LAK gives orthorhombic Mo1 N2 Ta1 (Pmn2_1) (remark: doubtful: it includes the strain energy of another functional's geometry) a formation energy per atom of -0.52 eV/atom.